First-principles data

r²SCAN+D4 run on ordered Ga0.2Al0.8N(110) in I4/m, #87, 9.1 Å thin film finished: surface energy γ = 2.5 J/m2